GGA-PBEsol gives Ti10Mn8FeMo (#139) a bulk modulus of 198 GPa.